Compound & Symmetry & Method & Result \\
\hline
RhAl3 & P4/mmm & WC & DOS near EF (about ±0.2 eV) 0.400 states/eV per atom; average vF 7.286 10⁵ m/s \\
HfZr3Nb2N6 (hafnium zirconium niobium nitride) & P3m1, #156 & r²SCAN & ΔHf -1.65 eV per atom \\